Crystal; Symmetry; System; Method; Remark; Result
α-quartz GeO2; P3_221, no. 154; (0001) slab, thickness t = 7.7 Å; PBE; -; "mean nearest-neighbour distance 1.784 Å; film thickness (nucleus to nucleus) 5.627 Å; shortest interatomic distance 1.757 Å"
auricupride (AuCu3); -; (111) slab, thickness t = 10.7 Å; PBEsol; -; "mean nearest-neighbour distance 2.584 Å; film thickness (nucleus to nucleus) 8.635 Å; shortest interatomic distance 2.549 Å"
BInPSb; P3m1, no. 156; (11-20) slab, thickness t = 3.9 Å; PBEsol; -; "mean nearest-neighbour distance 2.111 Å; film thickness (nucleus to nucleus) 2.505 Å; shortest interatomic distance 1.869 Å"
ordered In0.5Al0.5N; Pmc2_1, no. 26; (010) slab, thickness t = 17.4 Å; PBE; -; "mean nearest-neighbour distance 1.961 Å; film thickness (nucleus to nucleus) 15.23 Å; shortest interatomic distance 1.895 Å"
CdHf4Pd; C2/m, no. 12; (100) slab, thickness t = 11.8 Å; PBE; -; "mean nearest-neighbour distance 2.935 Å; film thickness (nucleus to nucleus) 9.605 Å; shortest interatomic distance 2.890 Å"
SiTi; Cmmm, no. 65; (010) slab, thickness t = 6.2 Å; r2SCAN; -; "mean nearest-neighbour distance 2.630 Å; film thickness (nucleus to nucleus) 4.155 Å; shortest interatomic distance 2.629 Å"
C2SiW; P6_3mc, no. 186; (11-20) slab, thickness t = 6.2 Å; PBE; -; "mean nearest-neighbour distance 1.893 Å; film thickness (nucleus to nucleus) 4.800 Å; shortest interatomic distance 1.806 Å"
AsClMg2; R3m, no. 160; (11-20) slab, thickness t = 10.9 Å; PBEsol; -; "mean nearest-neighbour distance 2.568 Å; film thickness (nucleus to nucleus) 8.046 Å; shortest interatomic distance 2.452 Å"
ordered PbS0.5Se0.5; C2/m, no. 12; (010) slab, thickness t = 6.3 Å; LDA; -; "mean nearest-neighbour distance 2.848 Å; film thickness (nucleus to nucleus) 4.154 Å; shortest interatomic distance 2.759 Å"
4H-S2Sn; P6_3mc, no. 186; ultrathin sheet, 2L; PBE+D3(BJ); -; "mean nearest-neighbour distance 2.580 Å; separation of the outermost nuclei along the surface normal 8.820 Å; mean interlayer distance 5.856 Å"
Co2FeMn; P4mm, no. 99; (110) slab, thickness t = 6.9 Å; PBEsol; doubtful; "mean nearest-neighbour distance 2.384 Å; film thickness (nucleus to nucleus) 5.480 Å; shortest interatomic distance 2.340 Å"
AgKS4Sb2; C2, no. 5; (100) slab, thickness t = 13.6 Å; r2SCAN; -; "mean nearest-neighbour distance 2.538 Å; film thickness (nucleus to nucleus) 13.13 Å; shortest interatomic distance 2.419 Å"
Gd2O3; -; slab cut parallel to the (0001) plane, t ≈ 12 Å, outermost O atoms replaced with S; PBEsol; -; "mean nearest-neighbour distance 2.436 Å; separation of the outermost nuclei along the surface normal 11.62 Å; d_NN between a substituted site and the rest of the film 2.578 Å"
ordered W0.5Mo0.5Si2; C2/m, no. 12; (100) slab, thickness t = 4.1 Å; PBE; -; "mean nearest-neighbour distance 2.523 Å; film thickness (nucleus to nucleus) 2.324 Å; shortest interatomic distance 2.493 Å"
In2CS; R3m; (11-20) surface, 7.7 Å film; PBE; -; "mean nearest-neighbour distance 2.263 Å; film thickness (nucleus to nucleus) 6.101 Å; shortest interatomic distance 2.133 Å"
Al2CS; R-3m, no. 166; (11-20) slab, thickness t = 6.4 Å; PBE; -; "mean nearest-neighbour distance 2.092 Å; film thickness (nucleus to nucleus) 5.204 Å; shortest interatomic distance 1.978 Å"